Calculated properties

| crystal | system | theory | remark | result |
|---|---|---|---|---|
| tetragonal polymorph of ZrO2 (P42/nmc) with 6.25% of its cation sites taken by La and 3.12% by Mo | relaxed lattice parameters and positions (zero stress), one Zr29La2MoO64 SQS, no configurational averaging | PBEsol | the same calculation in r2SCAN+rVV10 missed its lab check | direction-averaged clamped-strain static permittivity 44.2; lowest eigenvalue of the clamped static dielectric tensor 23.2; intermediate principal static dielectric constant at constant strain 54.1; maximum principal value of the clamped static dielectric tensor (constant strain) 55.2 |
| tetragonal (P42/nmc) Hf0.5Zr0.5O2 with Cr on 18.8% of the cation sites and compensating vacancies on 4.69% of the O sites | stress-free, one quasi-random Hf13Zr13Cr6O61 cell | HSE06 | the same calculation in r2SCAN+rVV10 missed its lab check; the tetragonal cell is distorted, and is tetragonal only on average | direction-averaged clamped-strain static permittivity 27.1; lowest eigenvalue of the clamped static dielectric tensor 20.5; intermediate principal static dielectric constant at constant strain 26.3; maximum principal value of the clamped static dielectric tensor (constant strain) 34.5 |
| polar orthorhombic (Pca21) ZrO2 with Lu on 3.12% of the cation sites and Ta on 3.12% of the cation sites | stress-free, one quasi-random Zr30LuTaO64 cell | LDA | - | direction-averaged clamped-strain static permittivity 24.5; static dielectric tensor component ε11 at fixed strain, with 1 along the long axis a 21.4; static relative permittivity εr along the b axis at constant strain 26.9; polar-axis (c) static dielectric constant, strain-clamped 25.4 |
| (Y, Ta) co-doped anatase TiO2 (1 Y_Ti + 1 Ta_Ti in 8 f.u.) | lowest in energy of the arrangements tried, relaxed to σij = 0, P1 space group, ideal anatase frame with a ≤ b, one domain, fixed-strain response at 0 K | PBEsol | the same calculation in r2SCAN+rVV10 missed its lab check; the cell is polar, so this may be a frozen ferroelectric's response | mean static dielectric constant ε0 47.0; static εr (E ∥ a) 58.4; total (electronic + ionic) dielectric constant along b 58.4; static dielectric constant along c 24.0 |